With HSE06 ΔSCF on r2SCAN+rVV10 geometries, we obtain for a B atom (in BCl2; bonded to 2 Cl, and to O of the surface) of reacted BCl3 (split into BCl2 (on O) and Cl (on Si)) on dried amorphous SiO2, with strained, exposed Si and 1.4 free OH per nm² (coverage 0.69 per nm²) (remark: its lab check passed, but had no case like this; one small patch, and a learned potential made the glass; the surface is metastable, as it has a lower form; other products may be lower) a B 1s core ionization energy (relative to the vacuum level of the surface with no adsorbate, calibrated using one experimental peak) of 199.24 eV.

Calculations on the reaction Ti(CH3CH(CH3)O)3N* → Ti(CH3CH(CH3)O)2N* + CH3CH(CH3)O* on N/Ti-terminated TiN(100) with RPBE//rev-vdW-DF2 yield an activation energy (Ea) relative to the adsorbed reactant state of 1.01 eV.

With RPBE//r2SCAN+rVV10, we obtain for the reaction BuSH → SBu* + H* (by S-H scission, on the surface's metal atoms; BuSH = butanethiol) on 0.25 ML O(hcp)/Ru(0001) in the (2×2) phase (1.01 nm² surface unit cell) (remark: r2SCAN+rVV10 missed its lab check on barriers) an activation energy from the adsorbed state of 0.78 eV and a transition-state energy relative to the separated reactants of 0.43 eV.

Calculations on a Ga atom (bonded to 4 O; 3.52 Å from the defect) at an O vacancy holding one H (charge +1; as H on metal; the missing O was bonded to 1 In and 2 Ga; nearest metals Ga at 1.8 Å, Ga at 2.0 Å, In at 2.5 Å, In at 3.2 Å and Zn at 3.2 Å) in a-InGaZnO4 cooled at a rate of 270 × 10¹² K/s with DFT-r2SCAN (remark: not checked against measurements; a learned potential made the glass; includes a lasting rearrangement of the glass; without the cell's charged background, about 0.2 eV higher per unit of positive charge; with the core hole its sign may differ) yield an initial-state Ga 1s core-level shift (CLS) from the mean Ga binding energy in the defect-free film of 0.31 eV and an initial-state Ga 1s core-level shift (CLS) from the same atom's binding energy in the pristine structure of -0.02 eV.

With scalar-relativistic CCSD(T), we obtain for a neutral As atom interacting with a neutral Br atom in vacuum (classical trajectories on the repulsive branch of the lowest potential curve found, at the stated c.m. energy) (remark: not checked against measurements) a momentum-transfer cross section at 100 eV of 4.24 Å², a momentum-transfer cross section at 300 eV of 2.57 Å² and a momentum-transfer cross section at 1000 eV of 1.41 Å².

With CCSD(T)//ωB97X-D3(BJ), we obtain for the gas-phase EI fragmentation CHClBr + e⁻ → [CHBr]⁺ + Cl + 2e⁻ (remark: not checked against measurements) a thermochemical threshold at 0 K of 12.53 eV.

Calculations on the reaction Si-H + HBr → Si-Br + H2 of one molecule with one Si-H bond in amorphous SiCN:H dielectric whose H atomic fraction is 39% (represented by Si36N22C28H54) (cleavage of one 1.49 Å bond chosen for a low-lying product, between an attacked Si bonded to 1 H and 3 N and a leaving H bonded to 1 Si) with r2SCAN on r2SCAN+rVV10 geometries (remark: barely checked against measurements; the glass is a bond-switching model; other bonds change too; probably about 0.2 eV too low, to judge by coupled cluster on molecules) yield a relative TS energy ΔETS (w.r.t. the gas-phase reactant and guest-free glass) of 1.24 eV and an activation energy relative to the molecule's lowest-energy state next to the bond of 0.70 eV.

Calculations on adsorbed CH3C(CH3)N on Ni/Si-terminated NiSi(111) with rev-vdW-DF2 yield a net atoms-in-molecules (AIM) charge of the adsorbate of -1.89 e, a work function change upon adsorption at one adsorbate per 1.16 nm² of -0.35 eV and a highest harmonic vibrational frequency of the adsorbate of 3008 cm⁻¹.